DFT results

Formula, Space group, System, Theory, Remark, Result
non-crystalline SiO2 with 4.1 surface OH groups per square nanometer, -, "reaction Ru(tmm)(CO)3 → Ru(tmm)(CO)2* + CO (Ru(tmm)(CO)3 = tricarbonyl(trimethylenemethane)ruthenium) at a full inhibitor layer of 1,3-dimethylimidazol-2-ylidene (bound by IMe + H* → C5H9N2*; 0.7 per nm²), 1.45 nm² cell, gas at 10 Pa", transition-state theory on rev-vdW-DF2//r2SCAN+rVV10, "not checked against measurements; from a constrained structure, not a true saddle; one patch of a glass that a learned potential made; the slab has a lower form; with estimated vibrations", "activation energy for reaction out of the adsorbed state from the Arrhenius equation at 250 °C 1.62 eV; log10[k(250 °C)/s⁻¹] for the adsorbed precursor state reacting -3.6; decadic logarithm of the reverse reaction rate constant, k in s⁻¹, at 250 °C 6.7; log10 of the probability of reaction per gas-surface collision at 250 °C -16.1"
lone copper adatom at an A step on Cu(111) whose edge has nickel in every second site, -, -, transition-state theory on r2SCAN+rVV10, "this method missed its lab check on barriers; the added element's arrangement is assumed; only a scale, as the barrier is under 3 kT", terrace site-to-site jump frequency per path at 25 °C 1.1e+11 s⁻¹; terrace site-to-site jump frequency per path at 100 °C 2e+11 s⁻¹; terrace site-to-site jump frequency per path at 250 °C 3.9e+11 s⁻¹; terrace site-to-site jump frequency per path at 400 °C 5.6e+11 s⁻¹
elementary step CH3CCH* + * → CH3CC* + H* on Mo(321), -, -, harmonic transition-state theory on RPBE//rev-vdW-DF2, -, "log10 of the forward rate constant in s⁻¹ at 200 °C 4.8; log10 of the forward rate constant in s⁻¹ at 300 °C 6.3; log10 of the forward rate constant in s⁻¹ at 400 °C 7.3; log10 of the reverse rate constant in s⁻¹ at 300 °C, per site at unit coverages 3.5; log10 γ at 300 °C, γ = reaction probability per gas-surface collision 0.0"
"Sc/Nb co-substituted Pca2₁ HfO2 (Sc on 6.25% of cation sites, Nb on 6.25% of cation sites)", -, "stress-free, one quasi-random Hf28Sc2Nb2O64 cell, lowest unconstrained path found for polarization reversal in 32 formula units", r2SCAN+rVV10, -, volume per cation site (TS) 32.67 Å3; calculated Eg (at the transition state) 3.61 eV
the reaction Al(Me-amd)(CH3)* → Al(CH3)* + Me-amd* on Ru(10-15), -, "Me-amd: N,N'-dimethylacetamidinate", RPBE//rev-vdW-DF2, this method puts whole depositions too far uphill, ΔEr (each adsorbed species calculated separately) -0.57 eV
a free-standing (101) film of 5 cation layers cut from polar orthorhombic (Pca21) HfO2, -, "polar axis c, bare", r2SCAN+rVV10, the same calculation in HSE06 missed its lab check; it may have no barrier to the lower form; only metastable; the k-mesh can miss a band edge, bulk-referenced IP on the positive side of the polarization 6.18 eV; ionization energy from the bulk VBM at the negative polar surface 7.38 eV
amorphous In-Zn oxide (In:Zn = 1:3), -, "O atom (bonded to 2 In and 2 Zn; 3.89 Å from the defect) at an O vacancy holding two H (charge +2; as one H on metal and a hydroxyl; the missing O was bonded to 1 In and 3 Zn; nearest metals Zn at 2.0 Å, Zn at 2.3 Å, Zn at 2.4 Å, In at 2.4 Å and Zn at 3.2 Å)", DFT (r2SCAN), such values missed their lab check; a learned potential made the glass, ¹⁷O NMR quadrupolar coupling parameter C_Q 3.69 MHz; electric-field-gradient (EFG) asymmetry η 0.49
"amorphous mixed oxide of indium, gallium and zinc in the atomic proportions 3:1:2", -, "O atom (bonded to 3 In and 1 Zn; 2.76 Å from the defect) at an O vacancy (charge 0; the missing O was bonded to 1 In and 3 Zn; nearest metals In at 1.7 Å, Zn at 2.0 Å, Zn at 2.3 Å, Zn at 2.5 Å and Zn at 3.4 Å)", HSE06 on r2SCAN geometries, such values missed their lab check; a learned potential made the glass; it may ionize in a larger cell, ¹⁷O NMR quadrupolar coupling parameter C_Q -3.31 MHz
gaseous LaBr3, -, name: lanthanum tribromide, CCSD(T)//ωB97X-D3(BJ), -, vertical ionization potential 10.52 eV
3R-MoS2, R3m, phosphorus interstitial defect, r2SCAN+rVV10, the spin is unsure; a lower state may be missing, N_unpaired (q = +3) 0.0; N_unpaired (q = +1) 0.0; N_unpaired (q = 0) 1; N_unpaired (q = -1) 0.0
reaction AlH2(Cp)* → AlH2* + (Cp)* on Al/Ir-terminated IrAl(110), -, -, RPBE//rev-vdW-DF2, "the barrier may be far too high, as the path may not begin at the reactant's lowest pose", TS energy vs. gas-phase reactant -0.90 eV
gaseous SiMe(SiH3), -, name: methyl(silyl)silicon, CCSD(T)//ωB97X-D3(BJ), not checked against measurements, vertical ionization potential 8.29 eV; adiabatic IP 7.75 eV; vertical electron affinity (VEA) 1.10 eV; adiabatic electron affinity 1.30 eV; vertical detachment energy of the anion 1.40 eV
AlAs, F-43m, "slip by 1/6[11-2] on (111), in the glide set, under 3% tensile strain along the plane's normal, counting the work against that constant stress", HSE06 on r2SCAN geometries, not checked against measurements, "γus (normal relaxation only) 1258 mJ/m²; generalised stacking fault energy at complete slip, with relaxation restricted to the normal direction 15.2 mJ/m²"
amorphous InGaO_x (In/Ga = 1/1), -, "O atom (bonded to 1 In and 2 Ga; 3.48 Å from the defect) at interstitial H (charge +1; as a hydroxyl; nearest metals In at 2.6 Å, In at 2.7 Å, Ga at 2.8 Å, In at 2.8 Å and Ga at 2.9 Å)", DFT (r2SCAN), "not checked against measurements; a learned potential made the glass; without the cell's charged background, about 0.2 eV higher per unit of positive charge; with the core hole its sign may differ", initial-state chemical shift of the O 1s binding energy from its mean in the defect-free film 0.64 eV; initial-state chemical shift of the O 1s XPS binding energy from the same atom's defect-free value 0.12 eV
amorphous InGaO_x (In/Ga = 1/5), -, "In atom (bonded to 5 O; 3.35 Å from the defect) at an O vacancy holding one H (charge -1; as H on metal; the missing O was bonded to 1 In and 3 Ga; nearest metals Ga at 1.5 Å, Ga at 2.1 Å, Ga at 2.1 Å, In at 2.3 Å and In at 3.5 Å)", DFT (r2SCAN), "such values missed their lab check, which had only other elements; a learned potential made the glass; metals trap two of the electrons, and in HSE06 such forms are almost never as stable as charge +1", ¹¹⁵In quadrupolar coupling constant C_Q 267 MHz; electric-field-gradient (EFG) asymmetry η 0.43
the gas-phase reaction BH2(OiPr) → BH3 + Me2CO, -, -, transition-state theory on CCSD(T)//PBE0-D3(BJ), not checked against measurements; the saddle lies below the separated products, lg(k∞/s⁻¹) at T = 200 °C -7.4; lg(k∞/s⁻¹) at T = 300 °C -3.6; lg(k∞/s⁻¹) at T = 400 °C -1.0
alpha-As2Se3, -, "substitutional carbon on the arsenic site, on the 4e site with 3 Se neighbours at a mean 2.42 Å", DD-RSH-CAM, -, C–Se nearest-neighbour bond length for charge +1 1.84 Å; off-center displacement of C (charge state +1) 0.93 Å; C–Se nearest-neighbour bond length for charge 0 1.87 Å; off-center displacement of C (charge state 0) 0.95 Å; C–Se nearest-neighbour bond length for charge -1 1.82 Å; off-center displacement of C (charge state -1) 1.07 Å
gas-phase reaction ZrF4(py) → ZrF4 + pyridine, -, py: pyridine, a collision-limit estimate on ωB97M-V//PBE0-D3(BJ), not checked against measurements, log10 of the upper limit to the high-pressure-limit rate constant (s⁻¹) at 200 °C 6.3; log10 of the upper limit to the high-pressure-limit rate constant (s⁻¹) at 300 °C 8.3; log10 of the upper limit to the high-pressure-limit rate constant (s⁻¹) at 400 °C 9.7
Hf0.5Zr0.5O2 (polar orthorhombic Pca2₁) doped with Ca on 3.12% of the cation sublattice and charge-balanced by vacancies on 1.56% of O sites, -, "(111) film at -2% biaxial strain, one quasi-random Zr16Hf15CaO63 cell, uniform polarization reversal with oxygen crossing the cation planes, through Pbcm", DFT (LDA), the same calculation in r2SCAN+rVV10 missed its lab check; real films switch at far lower fields, "theoretical intrinsic coercivity from the steepest slope of the polarization-reversal path, forward 16.7 MV/cm; Ec (intrinsic, max. path slope, backward) 20.0 MV/cm"
am-InGaZnO4, -, "Ga atom (bonded to 4 O; to 5 O without the defect; 2.60 Å from the defect) at an O vacancy holding one H (charge -1; as H on metal; the missing O was bonded to 1 In and 2 Ga; nearest metals Ga at 1.5 Å, Zn at 1.6 Å, Zn at 2.3 Å, Ga at 2.5 Å and Ga at 3.0 Å)", DFT (r2SCAN), "such values missed their lab check; a learned potential made the glass; metals trap two of the electrons, and in HSE06 such forms are almost never as stable as charge +1", C_Q(⁷¹Ga) 29.0 MHz; electric-field-gradient (EFG) asymmetry η 0.36
gaseous AlCpI2, -, 10 Pa in 100 Pa of N2, unimolecular rate theory on ωB97M-V//PBE0-D3(BJ), this method missed its lab check on main-group rates, "lg(k_upper / s⁻¹) at 100 °C, one-step unimolecular decomposition, sum over channels -25.8; lg(k_upper / s⁻¹) at 200 °C, one-step unimolecular decomposition, sum over channels -16.5; lg(k_upper / s⁻¹) at 300 °C, one-step unimolecular decomposition, sum over channels -10.3; lg(k_upper / s⁻¹) at 400 °C, one-step unimolecular decomposition, sum over channels -6.0; lower-limit temperature for total one-step unimolecular decomposition at 0.01 s⁻¹ 525 °C"
gaseous TiOBr⁺, -, "singlet, cation of: bromooxotitanium", ωB97X-D3(BJ), -, harmonic vibrational frequency of mode 1 of 3 (ascending order) 210 1/cm; harmonic vibrational frequency of mode 2 of 3 (ascending order) 426 1/cm; harmonic vibrational frequency of mode 3 of 3 (ascending order) 1197 1/cm
GeSi3, P-4m2, "substitutional barium on the germanium site, an ordered alloy, with the pure elements as reservoirs", hybrid DFT (HSE06), not checked against measurements, formation energy (EF = Eg/2) 3.54 eV; thermodynamically stable charge state at EF = E_VBM + Eg/2 0.00 e; formation energy in the 0 charge state with the Fermi level at the valence band maximum 3.54 eV; formation energy in the -1 charge state with the Fermi level at the valence band maximum 4.08 eV; formation energy in the -2 charge state with the Fermi level at the valence band maximum 4.98 eV
hydroxylated wz-ZnO(0001) (5.6 μ-OH nm⁻²), -, "surface O atom (bonded to H and 2 Zn; accepting an H bond from O; 0.2 Å above the adsorbate-free surface's top heavy atom) beside the adsorbed product of the step O-H* + GaEt3 → O-GaEt2* + C2H6, coverage 0.92 per nm²", r2SCAN on r2SCAN+rVV10 geometries, the slab has an unscreened polarization field; the product may have lower forms, "O Bader charge (ground state) -1.27 e; Q_Bader of O (final state, incl. core-hole charge) -0.80 e"
Ir thermal ALD on Ir(111) from the precursor [Ir(acac)(CO)2] with consecutive NH3 and H2 pulses, -, "doses: 10 Pa for 2 s then 100 Pa for 10 s then 100 Pa for 10 s, with 5 s purges, acac: acetylacetonate", a mean-field microkinetic model on optB88-vdW//rev-vdW-DF2 (worse than guessing on published processes), "this model missed its lab check; the model has no sink for the precursor's carbon, so any that stays limits growth; self-limited growth, with solid C favoured", net Ir atom uptake per ALD cycle at 200 °C 1.7 atoms/nm²; net Ir atom uptake per ALD cycle at 300 °C 3.1 atoms/nm²
"amorphous mixed oxide of indium, gallium and zinc in the atomic proportions 10:1:1", -, "In atom (with a share of the trapped electrons; neighbours O at 2.11, 2.15, 2.16 and 2.16 Å; nearest metal In at 3.05 Å; 1.97 Å from the defect) at an O vacancy (charge 0; the missing O was bonded to 4 In; nearest metals In at 2.0 Å, In at 2.0 Å, In at 2.5 Å, In at 3.0 Å and Zn at 3.4 Å)", DFT (r2SCAN), a learned potential made the glass; it may ionize in a larger cell, "change in atomic-sphere s occupancy Δns (same atom, with the defect minus without) 0.06"
ZrAl3, I4/mmm, "(101) surface plane, outer planes as cut: Al/Zr/Al/Zr at depths of 0.0/0.5/1.0/1.4 Å, axes: 4.0 × 4.0 × 17.3 Å", RPBE//rev-vdW-DF2, not checked against measurements, surface energy σ (at mid-range chemical potentials) 1.73 J m⁻²
a shorted capacitor of polar (Pca21) Hf0.5Zr0.5O2 (111) between Ru(0001) electrodes, -, "6 cation planes thick, ordered alloy, at +1% biaxial strain, hcp Ru strained to fit the film, abrupt single-domain model, polarization counted from cubic fluorite", r2SCAN+rVV10, this method missed its lab check; includes any change in the interface's bonding, "n-type SBH difference between polarization states (away from minus toward the electrode) -0.19 eV; Φn(P away from electrode) − Φn(P toward electrode), scaled to a thick film -0.17 eV; effective screening length λ_eff -0.026 Å"
Ru monomer on Co(0001) with a quarter of the first-layer atoms replaced by Au, -, -, transition-state theory on r2SCAN+rVV10 with RPBE's prefactor, not checked against measurements; the added element's arrangement is assumed, Γ_hop per path in the easiest direction at 25 °C 0.32 s⁻¹; Γ_hop per path in the easiest direction at 100 °C 130 s⁻¹; Γ_hop per path in the easiest direction at 250 °C 110000 s⁻¹; Γ_hop per path in the easiest direction at 400 °C 5e+06 s⁻¹
[Cu(C3H4N2)(H2O)5]²⁺(aq), -, "octahedral, doublet, ligand bound by 1 ring N, protonated at ring N; ligand, in any protonation state: pyrazole", B3LYP-D4/C-PCM with no outer waters, -, distance from the most positive H to its bonded O atom 0.973 Å; zero point energy EZP 512.1 kJ/mol; number of atoms directly bonded to the copper atom 6
interstitial oxygen in amorphous indium gallium zinc oxide (In:Ga:Zn = 3:1:1), -, "at a site where it rests at charge 0 as a peroxide ion, with O bonded to In at 2.23 Å, In at 2.26 Å, and O bonded to In at 2.08 Å, Ga at 2.14 Å, Fermi level at the conduction band minimum, against ½O2", DFT (r2SCAN), "a learned potential made the glass; not checked against measurements, and a related check on crystals missed; one site in one model", defect formation energy E^f[X^q] for q = 0 0.37 eV; defect formation energy E^f[X^q] for q = -2 0.22 eV
4H-SiC, P63mc, "Ca on Si's site, 4H polytype, quasi-cubic (k) Si site, charge -2, no free-carrier scattering, 1e20 defects/cm³", r2SCAN + T-matrix and Boltzmann transport, this method missed its lab check on dopants that give free carriers, average phonon-defect scattering rate at 2 THz due to the mass difference only 0.013 ns⁻¹; average phonon-defect scattering rate at 3 THz due to the mass difference only 0.074 ns⁻¹; average phonon-defect scattering rate at 4 THz due to the mass difference only 0.27 ns⁻¹; average phonon-defect scattering rate at 6 THz due to the mass difference only 2.1 ns⁻¹; average phonon-defect scattering rate at 8 THz due to the mass difference only 17 ns⁻¹; average phonon-defect scattering rate at 12 THz due to the mass difference only 20 ns⁻¹